{"compound": "Cs2F6NiSr", "space_group": "Fm-3m, No. 225", "method": "a learned potential, at 300 K with vibrations, on a structure that the potential relaxed and DFT didn't", "volume at 300 K with vibrations by a learned potential [Å³ per atom]": 17.51}
{"compound": "AsNdSe", "space_group": "Amm2, No. 38", "method": "r2SCAN+rVV10", "formation energy [eV/atom]": -1.71}
{"compound": "Cd4Mg2NaTe8Y", "space_group": "P-3m1, No. 164", "method": "DFT-r2SCAN", "bulk modulus [GPa]": 36}
{"compound": "C15 Bi2K", "system": "(311) surface plane", "method": "DFT-r2SCAN", "work function [eV]": 3.27}